DFT results

Within r²SCAN, a pair made of an oxygen vacancy and a hydrogen interstitial (V(O)–H(i)) in alpha-Al2O3 (R-3c) (in the q = -3 charge state) (remark: leaves out electrons in basins with no nucleus) is found to have an average Bader charge of 3 O atoms 2.7 Å from the defect center of -1.70 e, a Q_O (Bader, single atom at r = 3.0 Å from the defect centre) of -1.67 e, a Q_Al (Bader, single atom at r = 3.0 Å from the defect centre) of 2.50 e, a partial charge q from Bader analysis of one Al atom 3.1 Å away from the defect center, the lower in signed value of 2 types there of 2.35 e, a partial charge q from Bader analysis of one Al atom 3.1 Å away from the defect center, the higher in signed value of 2 types there of 2.51 e and a Q_O (Bader, single atom at r = 3.3 Å from the defect centre) of -1.70 e. Within rev-vdW-DF2//r²SCAN+rVV10, Si(OEt)4 adsorbed on Si(100)-(2×1), with one NH2 and one H on each dimer, and every NH2 on the same side of the row (non-dissociative adsorption, θ = 0.85 nm⁻²) (remark: not checked against measurements) is found to have an adsorption energy, negative when adsorption is favourable of -0.71 eV. Within rev-vdW-DF2//r²SCAN+rVV10, the removal of one surface atom as H2O(g) on initially clean bixbyite Y2O3(111) after adsorption of 4.6 HCl/nm² (in-plane supercell area: 1.94 nm2) (remark: not checked against measurements; a rebuilt layer, which a real surface needn't reach; an upper bound) is found to have an energy required for removal at the least strongly held site found, any ligands being taken from the surface of 1.22 eV. wurtzite Al0.750Mg0.167Ta0.083N, 180° domain wall, (10-10) wall plane (inversion boundary IDB* with zigzag structure, one sample of random alloy disorder on 216 sites) was studied in r²SCAN+rVV10, where its a-axis lattice parameter (single domain) equals 3.192 angstrom and its lattice parameter c of a single domain equals 4.978 angstrom. Within HSE06 ΔSCF, an Al atom (bonded to 4 O at 1.71 to 1.81 Å; 2.5 Å from the defect's centre; 4.2 Å into the amorphous Al2O3 from the interface at the N face (000-1) of Al0.25Ga0.75N) at an O vacancy (charge +1; spin moment 1 μB; 3.2 Å into the amorphous Al2O3 from the interface at the N face (000-1) of Al0.25Ga0.75N) in a stack of Al2O3 on Al0.25Ga0.75N(0001) (remark: atoms' shifts narrowly missed their lab check; one small model of the interface; the glass has partly ordered; the mean of any spin-split line; the frozen core made Al's shifts 12% off in test molecules; includes this model's interface dipole) is found to have an Al 2p BE shift (reference: mean line position inside defect-free Al0.25Ga0.75N) of 1.69 eV. the gas-phase dissociative ionization e⁻ + NiCpH → NiCp⁺ + H + 2 e⁻ was studied in B2GP-PLYP-D3(BJ)//ωB97X-D3(BJ) (remark: not checked against measurements), where its reaction threshold energy from thermochemistry at 0 K equals 9.58 eV. Within r²SCAN on r²SCAN+rVV10 geometries, a free-standing (201) film of 3 cation layers cut from antipolar orthorhombic (Pbca) ZrO2 (indexed on a 10.1 × 5.3 × 5.1 Å cell, bare) (remark: not checked against measurements; the film left that phase as it relaxed, and what it became depends on the search) is found to have a surface excess energy per unit area relative to the parent crystal, averaged over both sides of 1.383 J m⁻², an excess energy over the monoclinic bulk crystal (space group P21/c) of 1123.6 meV per cation and a magnitude of the vacuum-level step across the film of 0.00 eV. Within detailed balance with unit sticking on optB88-vdW//rev-vdW-DF2, CoCl2 on Co(0001) (remark: the same calculation in rev-vdW-DF2 missed its lab check on binding energies) is found to have a desorption rate constant at 200 °C, log10(k/s⁻¹) of -17.5, a desorption rate constant at 300 °C, log10(k/s⁻¹) of -11.6 and a desorption rate constant at 400 °C, log10(k/s⁻¹) of -7.4. A sulfur interstitial (S(i)) in cubic Pd (Fm-3m) (lowest-energy site, S coordinated by 6 Pd) was studied in r²SCAN (remark: run without spin, though r2SCAN would give the crystal moments; rough, from a coarse k-mesh), where its relaxation volume equals 20.0 Å³. gaseous SiEtCl3 (name: trichloro(ethyl)silane) was studied in PBE0-D3(BJ)//ωB97X-D3(BJ) (remark: not checked against measurements), where its vertical ionisation energy (VIE) equals 10.78 eV, its first adiabatic ionization energy equals 9.95 eV and its vertical detachment energy of the anion equals 2.53 eV. Within B2GP-PLYP-D3(BJ)//ωB97X-D3(BJ), gaseous 2-C4F8 (name: (E)-octafluoro-2-butene) is found to have a vertical ionisation energy (VIE) of 11.52 eV and a first adiabatic ionization energy of 10.84 eV. CH3CHO* dissociation to CH2CHO* + H* at the (0001) surface of ruthenium was studied in rev-vdW-DF2, where its transition-state C–H bond length for the bond being broken equals 1.47 angstrom, its imaginary frequency of the transition state (magnitude, rigid slab) equals 837 1/cm, its net adsorbate charge at the transition state from Bader analysis equals -0.50 e and its zero-point energy correction to the forward activation energy equals -0.17 eV.